Simulation summary

Task: estimate the DFT-r2SCAN result for orthorhombic perovskite TmLaO3 (remark: 4f levels left out).
Answer: calculated band gap 5.03 eV

Task: estimate the DFT-r2SCAN result for the (101) face of sodium copper selenide (NaCuSe2) (Pnnm, no. 58) (remark: may be polar).
Answer: surface energy 0.33 J/m2

Q: What does HSE06, as a correction to r2SCAN+rVV10 give for the (100) face of copper beryllium tin telluride (Cu2BeSnTe4) (I-4, no. 82) (remark: a learned potential puts a cut that couldn't be used 0.11 J/m² lower)?
A: The ionisation energy by HSE06 is 5.34 eV and the electron affinity by HSE06 is 4.58 eV.

Task: estimate the DFT-r2SCAN result for PdPtSi2 (P21/m) (remark: −0.41 eV on another face).
Answer: adsorption energy of H by r2SCAN -0.748 eV